DFT results

Task: estimate the PBE0 result for ordered Cd₀.₅Hg₀.₅Se (P4̄m2, tetragonal).
Answer: calculated bandgap 0.9 eV

Task: estimate the PBE0 result for GeSi₅ (C2/m, monoclinic).
Answer: calculated bandgap 1.6 eV

Task: estimate the HSE06@PBE result for ordered Al₀.₇₅Ga₀.₂₅Sb₀.₅As₀.₅ (Fmm2, orthorhombic) ((001) in-plane biaxial strain of +0.8%).
Answer: calculated bandgap 1.1 eV

Q: What does GW (G0W0 from PBE) give for CuAu-ordered Ga₀.₅Al₀.₅N ((001) in-plane biaxial strain of +1%)?
A: The calculated bandgap is 4.0 eV.

Q: What does vdW-DF-cx give for Bi₂GeTe₄ (R3̄m, rhombohedral) (at p = 3 GPa)?
A: The calculated bandgap is 0.4 eV.
Experiment gives Bi2GeTe4 (R-3m) at ambient pressure a band gap of 0.18 eV.

Task: estimate the HSEsol result for Hf₂N₃V (Immm, orthorhombic) (ferromagnetically ordered).
Answer: calculated bandgap 0.0 eV

Task: estimate the DFT-PBEsol result for YIn2BN4 (I4/mmm).
Answer: calculated bandgap 0.6 eV

Q: What does r²SCAN+SOC give for ordered Au₃Sn₀.₅Ge₀.₅ (Pmm2, orthorhombic) ((001) in-plane biaxial strain of -2.4%)?
A: The calculated bandgap is 0.0 eV.

Task: estimate the PBE+D3(BJ) result for SnPtS4 (P-3m1) (+2% biaxial strain in the (0001) plane).
Answer: calculated bandgap 0.4 eV

Task: estimate the optB88-vdW result for AlB₅N₆ (P6̄m2, hexagonal).
Answer: calculated bandgap 2.6 eV

Q: What does HSE06@PBE give for O₃Y₂ (P6/mmm, hexagonal) (relaxed from P321)?
A: The calculated bandgap is 3.6 eV.
As measured, O3Y2 (Ia-3) has a band gap of 5.6 eV (approximate value).

Q: What does HSE03 give for AgBiBr₆Cs₂ (P4/mmm, tetragonal) (+3% [100] uniaxial strain)?
A: The calculated bandgap is 0.0 eV.
As measured, unstrained AgBiBr6Cs2 (double perovskite, Fm-3m) has a band gap of 1.95 eV (single crystal, indirect).

Task: estimate the PBE+D3(BJ) result for ordered W₀.₅Mo₀.₅S₁.₇₅Se₀.₂₅ (Cm, monoclinic) ((100) in-plane biaxial strain of -2.4%).
Answer: calculated bandgap 0.9 eV

Q: What does GW (G0W0 from PBE) give for NaLiIr2O4 (P2/m) (+2.4% biaxial strain in the (010) plane)?
A: The calculated bandgap is 2.4 eV.

Task: estimate the GW (G0W0 from LDA) result for AlTaO4 (Cmmm).
Answer: calculated bandgap 3.7 eV

Task: estimate the PW91 result for a freestanding sheet of AsScSe₂Te (with the lattice vectors of ScSbSe₂Te).
Answer: calculated bandgap 0.4 eV